Computed values

O13S2Sr2Ta2 in Cmce, orthorhombic by r²SCAN -> magnetic moment 0.00 μB/atom
In2AlO4 in P-1 by r²SCAN -> magnetic moment 0.00 μB/atom
Ni4N in Pm-3m by GGA-PBEsol -> magnetic moment 0.27 μB/atom
Zn2InAsN4 in I-4 by r²SCAN -> magnetic moment 0.00 μB/atom
Ca3NbO5 in P-1, triclinic by r²SCAN (remark: the magnetic order is undecided) -> magnetic moment 0.04 μB/atom
P5Pd3Ru in C2/c, monoclinic by r2SCAN+rVV10 -> magnetic moment 0.00 μB/atom
MgMoNa2O4 in Pmn2_1, orthorhombic by r²SCAN -> magnetic moment 0.00 μB/atom
Al3Bi4Ta3 in Cm, monoclinic by r2SCAN+rVV10 -> magnetic moment 0.00 μB/atom